Relaxed structures from a DFT study of EtSH adsorbed on bare IrO2(110)

They can include metastable forms and reference structures, such as a clean host or a free molecule. Learned potentials proposed many of the starting structures, and made any amorphous part.

A slab (C2H6Ir36O72S), relaxed in r2SCAN+rVV10 with the first 36 atoms held:
117
Lattice="11.395 0 0 -4.3741 10.5221 0 0 0 30" pbc="T T F"
O 0 0 5
O 8.767 1.754 5
O 6.139 3.507 5
O 3.51 5.261 5
O 0.882 7.015 5
O -1.746 8.768 5
O 2.398 0.747 6.21
Ir 4.383 0.877 6.21
Ir 10.081 0.877 6.21
O 6.369 1.006 6.21
O -0.23 2.501 6.21
Ir 1.755 2.631 6.21
Ir 7.453 2.631 6.21
O 3.741 2.76 6.21
O 8.537 4.255 6.21
Ir -0.873 4.384 6.21
Ir 4.824 4.384 6.21
O 1.113 4.513 6.21
O 5.908 6.008 6.21
Ir 2.196 6.138 6.21
Ir 7.894 6.138 6.21
O -1.516 6.267 6.21
O 3.28 7.762 6.21
Ir -0.432 7.891 6.21
Ir 5.266 7.891 6.21
O 7.251 8.021 6.21
O 0.652 9.516 6.21
Ir -3.06 9.645 6.21
Ir 2.638 9.645 6.21
O 4.623 9.774 6.21
O 0 0 7.419
O 8.767 1.754 7.419
O 6.139 3.507 7.419
O 3.51 5.261 7.419
O 0.882 7.015 7.419
O -1.746 8.768 7.419
O 4.252 0.673 8.124
O 1.637 2.446 8.124
O -0.978 4.226 8.128
O 7.77 5.951 8.123
O 5.152 7.731 8.125
O 2.498 9.444 8.124
O 6.743 1.567 9.284
Ir 3.035 1.692 9.34
O 4.116 3.32 9.284
Ir 0.405 3.447 9.339
O 1.484 5.072 9.292
Ir 9.162 5.204 9.343
O -1.15 6.822 9.296
Ir 6.543 6.952 9.337
O 7.626 8.574 9.29
Ir 3.907 8.713 9.339
O 4.995 10.336 9.285
Ir 1.284 10.463 9.344
O 1.947 0.068 9.441
Ir 8.728 1.694 9.365
O -0.679 1.821 9.424
Ir 6.098 3.448 9.366
O 8.085 3.575 9.41
Ir 3.469 5.201 9.37
O 5.452 5.332 9.419
Ir 0.839 6.953 9.372
O 2.825 7.085 9.439
Ir -1.787 8.707 9.372
O 0.199 8.837 9.447
Ir 6.981 10.459 9.369
O 5.317 7.974 10.549
O 4.446 0.969 10.563
O 1.818 2.713 10.551
O -0.859 4.388 10.562
O 7.858 6.104 10.55
O 2.696 9.734 10.562
O 8.676 1.614 11.318
O 6.042 3.373 11.322
O 3.422 5.131 11.326
O 0.801 6.887 11.324
O -1.832 8.646 11.326
O 6.932 10.389 11.322
O 8.435 4.113 12.442
O 2.313 0.611 12.538
Ir 4.293 0.738 12.474
Ir 9.989 0.738 12.55
O -0.308 2.347 12.489
Ir 1.668 2.487 12.452
Ir 7.361 2.497 12.543
Ir -0.972 4.245 12.489
O 5.799 5.883 12.521
Ir 7.802 6.006 12.54
O -1.602 6.141 12.512
O 3.185 7.628 12.538
Ir -0.519 7.757 12.546
Ir 5.165 7.755 12.453
O 0.561 9.382 12.549
Ir 2.541 9.507 12.472
O 6.281 0.874 12.61
O 3.652 2.625 12.606
Ir 4.733 4.253 12.558
O 1.026 4.37 12.595
Ir 2.105 5.996 12.557
O 7.147 7.902 12.577
Ir -3.156 9.514 12.555
O 4.529 9.639 12.602
O 8.705 1.671 13.723
O 6.082 3.412 13.727
O 3.428 5.14 13.726
O 0.784 6.879 13.727
O -1.844 8.616 13.734
O 6.944 10.414 13.723
H -1.285 3.633 14.193
H -0.643 5.363 14.757
S 7.829 6.076 14.84
H -2.624 7.06 14.947
C -1.201 4.455 14.989
H 8.146 3.811 15.364
C 8.787 4.68 15.523
H -0.605 3.888 15.71
H 8.824 4.883 16.594

A slab (C2H6Ir36O72S), relaxed in r2SCAN+rVV10 with the first 36 atoms held:
117
Lattice="11.395 0 0 -4.3741 10.5221 0 0 0 30" pbc="T T F"
O 0 0 5
O 8.767 1.754 5
O 6.139 3.507 5
O 3.51 5.261 5
O 0.882 7.015 5
O -1.746 8.768 5
O 2.398 0.747 6.21
Ir 4.383 0.877 6.21
Ir 10.081 0.877 6.21
O 6.369 1.006 6.21
O -0.23 2.501 6.21
Ir 1.755 2.631 6.21
Ir 7.453 2.631 6.21
O 3.741 2.76 6.21
O 8.537 4.255 6.21
Ir -0.873 4.384 6.21
Ir 4.824 4.384 6.21
O 1.113 4.513 6.21
O 5.908 6.008 6.21
Ir 2.196 6.138 6.21
Ir 7.894 6.138 6.21
O -1.516 6.267 6.21
O 3.28 7.762 6.21
Ir -0.432 7.891 6.21
Ir 5.266 7.891 6.21
O 7.251 8.021 6.21
O 0.652 9.516 6.21
Ir -3.06 9.645 6.21
Ir 2.638 9.645 6.21
O 4.623 9.774 6.21
O 0 0 7.419
O 8.767 1.754 7.419
O 6.139 3.507 7.419
O 3.51 5.261 7.419
O 0.882 7.015 7.419
O -1.746 8.768 7.419
O 4.278 0.727 8.125
O 1.621 2.437 8.124
O -1 4.189 8.125
O 7.782 5.966 8.125
O 5.165 7.739 8.129
O 2.523 9.47 8.123
O 6.748 1.566 9.294
Ir 3.029 1.703 9.339
O 4.117 3.327 9.29
Ir 0.405 3.454 9.344
O 1.489 5.079 9.288
Ir 9.176 5.204 9.341
O -1.138 6.832 9.29
Ir 6.545 6.958 9.341
O 7.624 8.584 9.297
Ir 3.908 8.714 9.345
O 4.994 10.333 9.3
Ir 1.292 10.466 9.337
O 1.947 0.076 9.436
Ir 8.729 1.697 9.372
O -0.68 1.827 9.443
Ir 6.102 3.451 9.37
O 8.089 3.581 9.437
Ir 3.474 5.207 9.366
O 5.463 5.332 9.421
Ir 0.844 6.961 9.366
O 2.828 7.089 9.407
Ir -1.784 8.714 9.369
O 0.2 8.846 9.416
Ir 6.982 10.465 9.371
O 4.437 0.962 10.549
O 1.816 2.723 10.561
O -0.81 4.477 10.563
O 7.954 6.217 10.552
O 5.254 7.859 10.565
O 2.617 9.634 10.551
O 8.687 1.644 11.326
O 6.06 3.391 11.326
O 3.431 5.135 11.319
O 0.793 6.892 11.323
O -1.826 8.653 11.323
O 6.945 10.409 11.324
O 2.311 0.63 12.542
Ir 4.291 0.755 12.453
Ir 9.995 0.755 12.549
Ir 1.667 2.506 12.471
O 8.455 4.128 12.546
Ir -0.959 4.256 12.474
O 5.835 5.881 12.534
Ir 2.113 6.009 12.541
Ir 7.811 6.006 12.455
O 3.189 7.631 12.452
Ir 5.183 7.781 12.496
O 0.542 9.4 12.515
Ir 2.55 9.524 12.543
O 4.541 9.665 12.517
O 6.273 0.893 12.582
O -0.314 2.379 12.552
Ir 7.362 2.503 12.559
O 3.658 2.638 12.596
Ir 4.743 4.26 12.555
O 1.029 4.393 12.602
O -1.601 6.142 12.6
Ir -0.525 7.769 12.554
O 7.184 7.895 12.562
Ir -3.143 9.521 12.553
O 8.678 1.616 13.73
O 6.067 3.406 13.726
O 3.433 5.16 13.722
O 0.823 6.916 13.735
O -1.824 8.659 13.725
O 6.92 10.381 13.728
H 5.563 8.189 14.247
H 4.189 6.93 14.717
H 1.833 8.099 14.833
S 2.403 9.355 14.836
C 4.805 7.785 15.004
H 4.602 9.913 15.435
C 4.041 8.983 15.55
H 5.526 7.422 15.741
H 3.84 8.84 16.613

A slab (C2H6Ir36O72S), relaxed in r2SCAN+rVV10 with the first 36 atoms held:
117
Lattice="11.395 0 0 -4.3741 10.5221 0 0 0 30" pbc="T T F"
O 0 0 5
O 8.767 1.754 5
O 6.139 3.507 5
O 3.51 5.261 5
O 0.882 7.015 5
O -1.746 8.768 5
O 2.398 0.747 6.21
Ir 4.383 0.877 6.21
Ir 10.081 0.877 6.21
O 6.369 1.006 6.21
O -0.23 2.501 6.21
Ir 1.755 2.631 6.21
Ir 7.453 2.631 6.21
O 3.741 2.76 6.21
O 8.537 4.255 6.21
Ir -0.873 4.384 6.21
Ir 4.824 4.384 6.21
O 1.113 4.513 6.21
O 5.908 6.008 6.21
Ir 2.196 6.138 6.21
Ir 7.894 6.138 6.21
O -1.516 6.267 6.21
O 3.28 7.762 6.21
Ir -0.432 7.891 6.21
Ir 5.266 7.891 6.21
O 7.251 8.021 6.21
O 0.652 9.516 6.21
Ir -3.06 9.645 6.21
Ir 2.638 9.645 6.21
O 4.623 9.774 6.21
O 0 0 7.419
O 8.767 1.754 7.419
O 6.139 3.507 7.419
O 3.51 5.261 7.419
O 0.882 7.015 7.419
O -1.746 8.768 7.419
O 4.253 0.674 8.125
O 1.644 2.457 8.125
O -0.974 4.245 8.13
O 7.768 5.949 8.126
O 5.17 7.744 8.129
O 2.505 9.452 8.125
O 6.743 1.569 9.29
Ir 3.037 1.694 9.34
O 4.119 3.32 9.289
Ir 0.403 3.452 9.338
O 1.485 5.075 9.29
Ir 9.158 5.209 9.35
O -1.149 6.826 9.295
Ir 6.551 6.951 9.345
O 7.63 8.577 9.29
Ir 3.912 8.714 9.339
O 4.998 10.338 9.287
Ir 1.286 10.465 9.345
O 1.947 0.071 9.434
Ir 8.727 1.697 9.362
O -0.679 1.824 9.42
Ir 6.1 3.449 9.373
O 8.084 3.577 9.414
Ir 3.472 5.202 9.363
O 5.455 5.332 9.421
Ir 0.841 6.955 9.367
O 2.828 7.087 9.432
Ir -1.784 8.711 9.368
O 0.201 8.839 9.44
Ir 6.982 10.462 9.367
O 1.817 2.717 10.547
O 4.441 0.961 10.565
O -0.865 4.385 10.562
O 7.857 6.102 10.568
O 5.318 7.971 10.553
O 2.699 9.734 10.56
O 8.689 1.613 11.316
O 6.049 3.374 11.343
O 3.417 5.143 11.312
O 0.798 6.895 11.317
O -1.83 8.647 11.318
O 6.942 10.384 11.318
Ir 1.675 2.496 12.446
O 2.32 0.621 12.519
Ir 4.304 0.749 12.478
Ir 10.01 0.741 12.547
O -0.299 2.358 12.482
Ir 7.404 2.48 12.544
O 8.454 4.114 12.47
Ir -0.957 4.26 12.495
Ir 4.701 4.279 12.541
O 5.807 5.885 12.516
Ir 2.106 6.017 12.546
O -1.598 6.153 12.523
O 3.201 7.638 12.524
Ir -0.516 7.774 12.542
Ir 5.186 7.761 12.455
O 0.574 9.392 12.529
Ir 2.555 9.514 12.468
O 6.294 0.875 12.629
O 3.65 2.634 12.618
O 1.036 4.385 12.585
Ir 7.815 6 12.588
O 7.166 7.899 12.602
Ir -3.141 9.517 12.553
O 4.546 9.644 12.605
O 8.723 1.655 13.724
O 3.421 5.158 13.715
O 0.804 6.908 13.716
O -1.8 8.68 13.713
O 6.963 10.43 13.717
O 6.026 3.356 13.829
H -1.134 3.691 14.201
H 6.423 4.049 14.393
H -0.656 5.492 14.727
S 7.751 5.945 14.86
C -1.125 4.542 14.98
H 8.363 3.661 15.412
C 8.85 4.635 15.512
H -0.466 4.035 15.693
H 8.89 4.87 16.578

A slab (C2H6Ir36O72S), relaxed in r2SCAN+rVV10 with the first 36 atoms held:
117
Lattice="11.395 0 0 -4.3741 10.5221 0 0 0 30" pbc="T T F"
O 0 0 5
O 8.767 1.754 5
O 6.139 3.507 5
O 3.51 5.261 5
O 0.882 7.015 5
O -1.746 8.768 5
O 2.398 0.747 6.21
Ir 4.383 0.877 6.21
Ir 10.081 0.877 6.21
O 6.369 1.006 6.21
O -0.23 2.501 6.21
Ir 1.755 2.631 6.21
Ir 7.453 2.631 6.21
O 3.741 2.76 6.21
O 8.537 4.255 6.21
Ir -0.873 4.384 6.21
Ir 4.824 4.384 6.21
O 1.113 4.513 6.21
O 5.908 6.008 6.21
Ir 2.196 6.138 6.21
Ir 7.894 6.138 6.21
O -1.516 6.267 6.21
O 3.28 7.762 6.21
Ir -0.432 7.891 6.21
Ir 5.266 7.891 6.21
O 7.251 8.021 6.21
O 0.652 9.516 6.21
Ir -3.06 9.645 6.21
Ir 2.638 9.645 6.21
O 4.623 9.774 6.21
O 0 0 7.419
O 8.767 1.754 7.419
O 6.139 3.507 7.419
O 3.51 5.261 7.419
O 0.882 7.015 7.419
O -1.746 8.768 7.419
O 4.247 0.679 8.125
O 1.626 2.431 8.125
O -0.965 4.247 8.128
O 7.776 5.963 8.124
O 5.181 7.756 8.13
O 2.521 9.475 8.125
O 6.744 1.57 9.284
Ir 3.032 1.697 9.345
O 4.116 3.322 9.283
Ir 0.407 3.448 9.339
O 1.49 5.076 9.288
Ir 9.162 5.211 9.342
O -1.147 6.832 9.298
Ir 6.55 6.95 9.348
O 7.628 8.574 9.303
Ir 3.915 8.713 9.339
O 4.999 10.335 9.294
Ir 1.283 10.47 9.341
O 1.948 0.072 9.448
Ir 8.729 1.696 9.367
O -0.679 1.825 9.432
Ir 6.1 3.449 9.362
O 8.088 3.577 9.412
Ir 3.472 5.204 9.363
O 5.456 5.331 9.405
Ir 0.841 6.958 9.364
O 2.828 7.089 9.418
Ir -1.783 8.712 9.38
O 0.201 8.843 9.442
Ir 6.984 10.461 9.367
O 2.694 9.733 10.55
O 4.442 0.965 10.565
O 1.813 2.72 10.561
O -0.828 4.452 10.552
O 7.868 6.084 10.56
O 5.261 7.894 10.564
O 8.678 1.632 11.319
O 6.053 3.372 11.315
O 3.427 5.126 11.315
O 0.803 6.876 11.315
O -1.822 8.646 11.347
O 6.927 10.404 11.317
Ir 4.289 0.739 12.477
O -0.322 2.366 12.534
Ir 1.663 2.49 12.469
O 8.454 4.117 12.51
Ir -0.965 4.244 12.455
Ir 4.739 4.245 12.542
O 5.823 5.859 12.471
Ir 2.112 5.992 12.546
O 3.172 7.629 12.492
Ir -0.481 7.733 12.549
Ir 5.178 7.744 12.496
O 7.167 7.894 12.516
Ir -3.181 9.535 12.54
Ir 2.542 9.509 12.45
O 2.306 0.618 12.568
Ir 9.975 0.744 12.551
O 6.282 0.871 12.59
Ir 7.362 2.498 12.551
O 3.65 2.628 12.593
O 1.021 4.376 12.597
Ir 7.811 6.009 12.58
O -1.579 6.128 12.595
O 0.568 9.384 12.554
O 4.527 9.638 12.585
O 8.682 1.629 13.717
O 6.048 3.377 13.715
O 3.449 5.158 13.718
O 0.829 6.893 13.719
O 6.922 10.397 13.72
O -1.801 8.685 13.829
H 4.736 7.275 14.197
H -2.232 8.046 14.431
S 7.887 6.058 14.848
H 6.132 8.467 14.78
C 5.488 7.616 14.999
H 5.609 5.471 15.285
C 6.208 6.363 15.48
H 4.74 7.952 15.724
H 6.353 6.436 16.561

A slab (C2H6Ir36O72S), relaxed in rev-vdW-DF2 with the first 36 atoms held:
117
Lattice="11.4679 0 0 -4.4021 10.5894 0 0 0 30.192" pbc="T T F"
O 0 0 5.032
O 8.823 1.765 5.032
O 6.178 3.529 5.032
O 3.533 5.295 5.032
O 0.888 7.06 5.032
O -1.757 8.824 5.032
O 2.413 0.752 6.25
Ir 4.411 0.883 6.25
Ir 10.146 0.883 6.25
O 6.41 1.012 6.25
O -0.232 2.517 6.25
Ir 1.766 2.648 6.25
Ir 7.501 2.648 6.25
O 3.765 2.778 6.25
O 8.592 4.282 6.25
Ir -0.879 4.412 6.25
Ir 4.855 4.412 6.25
O 1.12 4.542 6.25
O 5.946 6.046 6.25
Ir 2.21 6.177 6.25
Ir 7.944 6.177 6.25
O -1.526 6.307 6.25
O 3.301 7.812 6.25
Ir -0.435 7.941 6.25
Ir 5.3 7.941 6.25
O 7.297 8.072 6.25
O 0.656 9.577 6.25
Ir -3.08 9.707 6.25
Ir 2.655 9.707 6.25
O 4.653 9.837 6.25
O 0 0 7.467
O 8.823 1.765 7.467
O 6.178 3.529 7.467
O 3.533 5.295 7.467
O 0.888 7.06 7.467
O -1.757 8.824 7.467
O 4.254 0.642 8.19
O 1.609 2.41 8.191
O -1.03 4.189 8.198
O 7.784 5.93 8.192
O 5.149 7.72 8.192
O 2.491 9.469 8.189
O 6.772 1.555 9.329
O 4.127 3.32 9.329
O 1.479 5.083 9.337
O -1.172 6.844 9.341
O 7.66 8.607 9.334
O 5.013 10.38 9.33
Ir 3.039 1.681 9.407
Ir 8.769 1.683 9.427
Ir 0.394 3.445 9.409
Ir 6.123 3.449 9.428
Ir 3.476 5.213 9.433
Ir 9.207 5.215 9.413
Ir 0.83 6.976 9.434
Ir 6.568 6.976 9.405
Ir -1.813 8.741 9.435
Ir 3.917 8.746 9.406
Ir 1.278 10.509 9.41
Ir 7.012 10.504 9.432
O 1.944 0.046 9.526
O -0.699 1.809 9.511
O 8.12 3.574 9.496
O 5.471 5.343 9.505
O 2.828 7.108 9.524
O 0.185 8.872 9.53
O 4.465 0.959 10.634
O 1.826 2.718 10.623
O -0.862 4.412 10.639
O 7.899 6.135 10.628
O 5.34 8.017 10.62
O 2.702 9.782 10.633
O 8.707 1.586 11.395
O 6.054 3.357 11.398
O 3.421 5.13 11.404
O 0.786 6.9 11.401
O -1.865 8.67 11.404
O 6.955 10.42 11.401
Ir 1.655 2.463 12.549
O 8.465 4.104 12.522
Ir 5.17 7.768 12.548
Ir 4.295 0.704 12.573
Ir 10.027 0.704 12.636
O -0.33 2.326 12.59
Ir 7.381 2.473 12.627
Ir -1.002 4.234 12.573
Ir 4.737 4.241 12.644
O 5.811 5.888 12.623
Ir 2.093 5.997 12.644
Ir 7.826 6.008 12.624
O -1.638 6.141 12.596
Ir -0.546 7.771 12.631
Ir -3.201 9.537 12.643
Ir 2.531 9.53 12.571
O 2.308 0.581 12.653
O 6.294 0.838 12.715
O 3.648 2.599 12.713
O 1.007 4.355 12.697
O 3.182 7.645 12.651
O 7.163 7.913 12.678
O 0.542 9.409 12.664
O 4.529 9.66 12.708
O 8.737 1.647 13.814
O 6.098 3.397 13.818
O 3.425 5.134 13.82
O 0.76 6.879 13.82
O -1.887 8.621 13.83
O 6.962 10.442 13.817
H -1.335 3.634 14.293
H -0.654 5.363 14.868
S 7.859 6.096 14.942
H -2.66 7.098 15.017
C -1.232 4.457 15.101
H 8.182 3.832 15.524
C 8.835 4.708 15.646
H -0.637 3.871 15.821
H 8.891 4.946 16.718

A slab (C2H6Ir36O72S), relaxed in vdW-DF2 with the first 36 atoms held:
117
Lattice="11.7722 0 0 -4.5189 10.8703 0 0 0 30.993" pbc="T T F"
O 0 0 5.166
O 9.057 1.812 5.166
O 6.342 3.623 5.166
O 3.626 5.435 5.166
O 0.911 7.247 5.166
O -1.804 9.058 5.166
O 2.477 0.772 6.416
Ir 4.528 0.906 6.416
Ir 10.415 0.906 6.416
O 6.58 1.039 6.416
O -0.238 2.584 6.416
Ir 1.813 2.718 6.416
Ir 7.7 2.718 6.416
O 3.865 2.851 6.416
O 8.82 4.396 6.416
Ir -0.902 4.529 6.416
Ir 4.984 4.529 6.416
O 1.15 4.662 6.416
O 6.104 6.207 6.416
Ir 2.269 6.341 6.416
Ir 8.155 6.341 6.416
O -1.566 6.474 6.416
O 3.389 8.019 6.416
Ir -0.446 8.152 6.416
Ir 5.44 8.152 6.416
O 7.491 8.287 6.416
O 0.674 9.831 6.416
Ir -3.161 9.964 6.416
Ir 2.725 9.964 6.416
O 4.776 10.098 6.416
O 0 0 7.665
O 9.057 1.812 7.665
O 6.342 3.623 7.665
O 3.626 5.435 7.665
O 0.911 7.247 7.665
O -1.804 9.058 7.665
O 4.395 0.703 8.414
O 1.675 2.51 8.414
O -1.032 4.341 8.421
O 8.014 6.125 8.417
O 5.315 7.961 8.417
O 2.587 9.762 8.413
O 6.964 1.616 9.602
O 4.249 3.428 9.602
O 1.534 5.238 9.607
O -1.189 7.049 9.613
O 7.878 8.856 9.609
O 5.16 10.675 9.603
Ir 3.133 1.749 9.667
Ir 9.016 1.749 9.684
Ir 0.42 3.558 9.665
Ir 6.299 3.562 9.685
O 8.351 3.693 9.744
Ir 3.584 5.374 9.688
Ir 9.463 5.379 9.673
O 5.633 5.508 9.75
Ir 0.868 7.184 9.69
Ir 6.762 7.182 9.67
Ir -1.846 8.996 9.691
Ir 4.038 8.999 9.664
Ir 1.326 10.81 9.668
Ir 7.212 10.806 9.688
O 2.011 0.072 9.766
O -0.703 1.881 9.756
O 2.92 7.32 9.762
O 0.206 9.131 9.768
O 4.583 0.985 10.929
O 1.871 2.79 10.921
O -0.861 4.568 10.925
O 8.129 6.317 10.932
O 5.484 8.232 10.917
O 2.773 10.04 10.927
O 8.969 1.674 11.706
O 6.246 3.49 11.71
O 3.539 5.311 11.714
O 0.835 7.128 11.712
O -1.884 8.944 11.715
O 7.169 10.746 11.713
Ir 4.439 0.772 12.923
Ir 1.728 2.58 12.906
O 8.731 4.256 12.907
Ir -0.99 4.397 12.892
Ir 5.339 8.024 12.898
Ir 2.631 9.833 12.919
O 2.397 0.646 13.015
Ir 10.324 0.772 12.992
O -0.314 2.447 12.968
Ir 7.609 2.585 12.981
Ir 4.893 4.401 12.995
O 1.064 4.524 13.05
O 5.994 6.092 12.976
Ir 2.179 6.208 12.997
Ir 8.065 6.212 12.985
O -1.645 6.346 12.981
O 3.3 7.897 13.011
Ir -0.53 8.024 12.988
O 7.385 8.171 13.033
O 0.587 9.707 13.02
Ir -3.254 9.838 12.995
O 6.489 0.908 13.068
O 3.776 2.717 13.07
O 4.682 9.964 13.065
O 8.985 1.719 14.191
O 6.289 3.535 14.195
O 3.545 5.316 14.194
O 0.818 7.117 14.196
O -1.904 8.905 14.204
O 7.177 10.763 14.193
H -1.308 4.058 14.908
S 8.008 6.303 15.386
H -2.799 7.254 15.547
C -1.392 4.668 15.84
H -0.821 5.592 15.751
H 8.293 4 15.942
C 8.902 4.869 16.191
H -0.917 4.027 16.587
H 8.794 5.074 17.257

A slab (C2H6Ir36O72S), relaxed in rev-vdW-DF2 with the first 36 atoms held:
117
Lattice="11.4679 0 0 -4.4021 10.5894 0 0 0 30.192" pbc="T T F"
O 0 0 5.032
O 8.823 1.765 5.032
O 6.178 3.529 5.032
O 3.533 5.295 5.032
O 0.888 7.06 5.032
O -1.757 8.824 5.032
O 2.413 0.752 6.25
Ir 4.411 0.883 6.25
Ir 10.146 0.883 6.25
O 6.41 1.012 6.25
O -0.232 2.517 6.25
Ir 1.766 2.648 6.25
Ir 7.501 2.648 6.25
O 3.765 2.778 6.25
O 8.592 4.282 6.25
Ir -0.879 4.412 6.25
Ir 4.855 4.412 6.25
O 1.12 4.542 6.25
O 5.946 6.046 6.25
Ir 2.21 6.177 6.25
Ir 7.944 6.177 6.25
O -1.526 6.307 6.25
O 3.301 7.812 6.25
Ir -0.435 7.941 6.25
Ir 5.3 7.941 6.25
O 7.297 8.072 6.25
O 0.656 9.577 6.25
Ir -3.08 9.707 6.25
Ir 2.655 9.707 6.25
O 4.653 9.837 6.25
O 0 0 7.467
O 8.823 1.765 7.467
O 6.178 3.529 7.467
O 3.533 5.295 7.467
O 0.888 7.06 7.467
O -1.757 8.824 7.467
O 4.25 0.646 8.191
O 1.61 2.407 8.19
O -1.018 4.208 8.194
O 7.778 5.935 8.194
O 5.166 7.731 8.2
O 2.5 9.474 8.192
O 6.773 1.558 9.327
O 4.127 3.322 9.326
O 1.483 5.086 9.331
O -1.171 6.853 9.34
O 7.662 8.605 9.347
O 5.016 10.378 9.337
Ir 3.036 1.686 9.411
Ir 8.771 1.684 9.43
Ir 0.395 3.447 9.406
Ir 6.125 3.448 9.425
Ir 3.479 5.215 9.426
Ir 9.207 5.22 9.41
Ir 0.831 6.981 9.427
Ir 6.577 6.972 9.418
Ir -1.81 8.745 9.443
Ir 3.922 8.747 9.409
Ir 1.276 10.514 9.407
Ir 7.014 10.505 9.429
O 1.946 0.049 9.532
O -0.698 1.812 9.519
O 8.124 3.575 9.501
O 5.474 5.34 9.493
O 2.829 7.111 9.506
O 0.186 8.877 9.528
O 4.46 0.958 10.636
O 1.817 2.724 10.632
O -0.832 4.474 10.624
O 7.911 6.107 10.639
O 5.292 7.948 10.642
O 2.703 9.79 10.622
O 8.712 1.606 11.398
O 6.066 3.353 11.392
O 3.422 5.121 11.392
O 0.782 6.885 11.394
O -1.857 8.666 11.423
O 6.951 10.437 11.395
Ir 2.529 9.531 12.547
Ir 4.29 0.703 12.574
Ir 10.014 0.709 12.638
O -0.345 2.345 12.646
Ir 1.649 2.465 12.568
Ir 7.382 2.473 12.638
O 8.488 4.106 12.615
Ir -0.994 4.229 12.551
Ir 4.742 4.231 12.627
O 5.838 5.86 12.553
Ir 2.098 5.99 12.632
O 3.166 7.644 12.591
Ir -0.511 7.745 12.635
Ir 5.185 7.756 12.58
O 7.186 7.906 12.601
Ir -3.225 9.558 12.625
O 2.297 0.586 12.676
O 6.291 0.833 12.699
O 3.645 2.601 12.701
O 1 4.359 12.704
Ir 7.837 6.008 12.667
O -1.615 6.124 12.694
O 0.546 9.409 12.663
O 4.525 9.659 12.686
O 8.711 1.599 13.812
O 6.063 3.365 13.809
O 3.448 5.155 13.81
O 0.809 6.897 13.814
O 6.937 10.418 13.814
O -1.844 8.694 13.921
H 4.75 7.263 14.294
H -2.288 8.043 14.522
H 6.121 8.495 14.901
S 7.922 6.081 14.951
C 5.491 7.621 15.113
H 5.644 5.471 15.429
C 6.237 6.382 15.6
H 4.721 7.94 15.836
H 6.4 6.474 16.685

A slab (C2H6Ir36O72S), relaxed in vdW-DF2 with the first 36 atoms held:
117
Lattice="11.7722 0 0 -4.5189 10.8703 0 0 0 30.993" pbc="T T F"
O 0 0 5.166
O 9.057 1.812 5.166
O 6.342 3.623 5.166
O 3.626 5.435 5.166
O 0.911 7.247 5.166
O -1.804 9.058 5.166
O 2.477 0.772 6.416
Ir 4.528 0.906 6.416
Ir 10.415 0.906 6.416
O 6.58 1.039 6.416
O -0.238 2.584 6.416
Ir 1.813 2.718 6.416
Ir 7.7 2.718 6.416
O 3.865 2.851 6.416
O 8.82 4.396 6.416
Ir -0.902 4.529 6.416
Ir 4.984 4.529 6.416
O 1.15 4.662 6.416
O 6.104 6.207 6.416
Ir 2.269 6.341 6.416
Ir 8.155 6.341 6.416
O -1.566 6.474 6.416
O 3.389 8.019 6.416
Ir -0.446 8.152 6.416
Ir 5.44 8.152 6.416
O 7.491 8.287 6.416
O 0.674 9.831 6.416
Ir -3.161 9.964 6.416
Ir 2.725 9.964 6.416
O 4.776 10.098 6.416
O 0 0 7.665
O 9.057 1.812 7.665
O 6.342 3.623 7.665
O 3.626 5.435 7.665
O 0.911 7.247 7.665
O -1.804 9.058 7.665
O 4.394 0.706 8.415
O 1.68 2.514 8.414
O -1.019 4.363 8.419
O 8.011 6.13 8.419
O 5.331 7.976 8.423
O 2.591 9.761 8.415
O 6.967 1.619 9.6
O 4.251 3.43 9.6
O 1.537 5.242 9.605
O -1.188 7.057 9.617
O 7.882 8.855 9.621
O 5.163 10.676 9.608
Ir 3.133 1.753 9.669
Ir 9.019 1.752 9.684
Ir 0.419 3.562 9.664
Ir 6.303 3.562 9.681
O 8.355 3.696 9.742
Ir 3.587 5.376 9.682
Ir 9.464 5.386 9.674
O 5.636 5.506 9.738
Ir 0.868 7.189 9.683
Ir 6.771 7.178 9.678
Ir -1.841 9.001 9.701
Ir 4.04 9.001 9.666
Ir 1.327 10.814 9.667
Ir 7.217 10.807 9.684
O 2.014 0.074 9.77
O -0.701 1.885 9.756
O 2.921 7.322 9.75
O 0.208 9.136 9.768
O 4.58 0.984 10.931
O 1.865 2.796 10.925
O -0.856 4.592 10.92
O 8.135 6.295 10.94
O 5.452 8.186 10.93
O 2.775 10.047 10.919
O 8.975 1.696 11.707
O 6.258 3.489 11.703
O 3.546 5.304 11.703
O 0.839 7.115 11.707
O -1.873 8.945 11.741
O 7.167 10.759 11.705
Ir 4.44 0.771 12.925
Ir 1.728 2.584 12.916
Ir -0.985 4.397 12.901
O 6.02 6.072 12.933
Ir 5.361 8.02 12.903
Ir 2.636 9.834 12.902
O 2.391 0.654 13.032
Ir 10.316 0.783 12.991
O -0.32 2.462 13.005
Ir 7.613 2.589 12.988
O 8.748 4.266 12.969
Ir 4.901 4.393 12.979
Ir 2.194 6.2 12.989
Ir 8.078 6.218 13.039
O 3.298 7.896 12.967
Ir -0.482 7.999 12.989
O 7.408 8.17 12.978
O 0.601 9.706 13.024
Ir -3.281 9.867 12.98
O 4.685 9.969 13.037
O 6.494 0.906 13.056
O 3.778 2.718 13.054
O 1.062 4.528 13.061
O -1.619 6.338 13.057
O 8.976 1.692 14.186
O 6.26 3.504 14.184
O 3.566 5.324 14.186
O 0.87 7.13 14.191
O 7.157 10.755 14.189
O -1.839 9.002 14.311
H 5.175 7.686 14.864
H -2.252 8.385 14.952
S 8.19 6.242 15.378
H 5.887 5.596 15.812
C 5.764 7.777 15.82
H 6.413 8.65 15.778
C 6.489 6.455 16.105
H 4.964 7.949 16.546
H 6.68 6.382 17.178
